Computed values

## orthorhombic LiSbTe2 (Pnnm, No. 58)
MACE-MPA-0 (machine-learned potential) results
configurational energy (P-3m1 ordering taken as zero): 18.60 meV per atom

## hexagonal Al2SeS (P-6m2, No. 187)
DFT-LDA results
configurational energy (P-3m1 ordering taken as zero): 0.117 meV per atom

## ZrTaAlC (P-6m2)
GGA-PBE results
remark: doubtful
configurational energy (P-3m1 ordering taken as zero): -34.61 meV per atom

## trigonal NbTiAlC (P3m1, No. 156)
GGA-PBE results
remark: doubtful: it includes the strain energy of another functional's geometry
configurational energy (P-3m1 ordering taken as zero): -9.054 meV per atom

## monoclinic Sn3GeSe8 (P2/m, No. 10)
HSE06+D3(BJ) results
remark: doubtful: it includes the strain energy of another functional's geometry
configurational energy (P-3m1 ordering taken as zero): 1.010 meV per atom

## hexagonal HfNbAlC (P-6m2, No. 187), P-6m2 ordered phase, 0% dissimilar pairs
GGA-PBE results
remark: doubtful
configurational energy (P-3m1 ordering taken as zero): 4.017 meV per atom

## trigonal Cu2AlGaO4 (P312, No. 149)
revPBE results
remark: doubtful: it includes the strain energy of another functional's geometry
configurational energy (P-3m1 ordering taken as zero): -5.464 meV per atom

## rhombohedral Ti2CN (R-3m, No. 166)
PET-OMat-S (machine-learned potential) results
configurational energy (P-3m1 ordering taken as zero): -22.70 meV per atom

## Cu2InScO4 (P312)
PBE+U results
remark: doubtful: it includes the strain energy of another functional's geometry
configurational energy (P-3m1 ordering taken as zero): 17.34 meV per atom

## trigonal Zr2CN (P3m1, No. 156)
PET-OMAD-S (machine-learned potential) results
configurational energy (P-3m1 ordering taken as zero): -22.95 meV per atom

## trigonal YInN2 (P3m1, No. 156)
revTPSS results
configurational energy (P-3m1 ordering taken as zero): -6.519 meV per atom

## trigonal Cu2CdSnO4 (P-31m, No. 162)
PBEsol+U results
remark: doubtful: it includes the strain energy of another functional's geometry
configurational energy (P-3m1 ordering taken as zero): -239.9 meV per atom

## MgZnO2 (P3m1)
r2SCAN+D4 results
configurational energy (P-3m1 ordering taken as zero): -0.427 meV per atom

## hexagonal Mg2ZnO3 (P-6m2, No. 187)
PBE0 results
remark: doubtful: it includes the strain energy of another functional's geometry
configurational energy (P-3m1 ordering taken as zero): -1.987 meV per atom

## Sc2Ge2Te5 (P3m1), P3m1 order with 29% unlike pairs
PET-MAD-S 1.6 (machine-learned potential) results
remark: doubtful: it includes the strain energy of another functional's geometry
configurational energy (P-3m1 ordering taken as zero): 29.20 meV per atom

## trigonal Zr4Al2CN (P312, No. 149)
GGA-PBE results
remark: doubtful: it includes the strain energy of another functional's geometry
configurational energy (P-3m1 ordering taken as zero): -17.42 meV per atom

## trigonal Cu2ScGaO4 (P-31m, No. 162)
revPBE results
remark: doubtful: it includes the strain energy of another functional's geometry
configurational energy (P-3m1 ordering taken as zero): 5.450 meV per atom

## hexagonal HfMo2N3 (P-6m2, No. 187)
GGA-PBEsol results
remark: doubtful: it includes the strain energy of another functional's geometry
configurational energy (P-3m1 ordering taken as zero): 15.65 meV per atom

## trigonal ScGaN2 (P3m1, No. 156)
GGA-PBEsol results
configurational energy (P-3m1 ordering taken as zero): 3.521 meV per atom